Simulation summary

According to rev-vdW-DF2, transfer of the cyclic CCHCHCHCHCH ligand from adsorbed Mo(cyclo[CCHCHCHCHCH])(C6H6) to the Mo(110) surface, giving Mo(C6H6)* and cyclo[CCHCHCHCHCH]* (remark: the barrier may be too low, as DFT didn't follow the whole path; the barrier may be far too high, as the path may not begin at the reactant's lowest pose) has a Mo-C distance in the transition state (breaking bond) of 3.45 Å, a magnitude of the transition state's imaginary frequency (rigid slab) of 59 cm-1, a net Bader charge on the adsorbate in the transition state of -1.02 e and a zero-point correction to the forward barrier of 0.12 eV.

At the rev-vdW-DF2 level, the surface reaction Mo(NH2)(CO)2(ads) → Mo(NH2)(CO)(ads) + CO(ads) on Mo/N-terminated β-Mo2N(001) shows a Mo-C distance in the transition state (breaking bond) of 2.46 Å, a magnitude of the transition state's imaginary frequency (rigid slab) of 33 cm-1, a net Bader charge on the adsorbate in the transition state of -1.61 e and a zero-point correction to the forward barrier of 0.02 eV.